Simulation summary

copper at the Σ5 (310)[001] symmetric tilt grain boundary in bcc tantalum, one solute atom per 1.04 nm² | r2SCAN (remark: not checked against measurements; the host has moments that may be an artifact; the cut leaves faces that lie above the crystal's plain ones) | free surface segregation energy E_seg (bulk Ta substitutional reference, most stable site on either fracture surface, exothermic negative): -1.32 eV